Within PET-OMat-S (machine-learned potential), Nb3CN2 (Immm) is found to have a V/N of 11.3 Å^3/atom.
NbTiHfN3 (I4mm) was studied in MACE-MPA-0 (machine-learned potential), where its bulk elastic modulus equals 269 GPa.
A Bi_Sn center in SnCu2Mg (P6_3/mmc) (sublattice concentration 1/6) was studied in DFT-PBE, where its energy of substitution equals 0.66 eV.
The (110) face of skutterudite rhodium triantimonide (3.3 Å slab) was studied in PET-OMat-S+D3(BJ) (machine-learned potential), where its surface formation energy equals 1.14 J m⁻².
The (110) face of Ni2CoMn (F-43m) (5.9 Å slab) was studied in DFT-PBEsol, where its spin polarisation in the vicinity of the Fermi level equals -48.60 % and its largest atomic spin magnetic moment equals 3.388 Bohr magnetons.
Within r2SCAN+rVV10, a Pb_Bi center (site 7 of 8) in Bi4S3Se3 (Pm) (sublattice concentration 1/16) (remark: doubtful: it includes the strain energy of another functional's geometry) is found to have an energy of substitution of 0.48 eV.
Within PBE+D3(BJ), the (11-20) surface of CsICl2 (R-3m) (6.0 Å film) (remark: doubtful: it includes the strain energy of another functional's geometry) is found to have a surface formation energy of 0.16 J m⁻².
A v_Al^{0} center in AlGa2ScN4 (P-42m) (32 atoms per supercell) was studied in DFT-PBE, where its total spin magnetic moment of the cell equals 3 Bohr magnetons and its largest atomic spin magnetic moment equals 0.414 Bohr magnetons.